Computed values

[HISS] N on Ge's site near the interface of pseudomorphic Si0.5Ge0.5 on Si(001), distance from interface 1 into the Si0.5Ge0.5: 3.1 Å (remark: one site in one model; the same calculation in HSE06 missed its lab check): (+1/0) charge transition level above the VBM of Si0.5Ge0.5 = 0.04 eV, (0/-1) charge transition level above the VBM of Si0.5Ge0.5 = 0.58 eV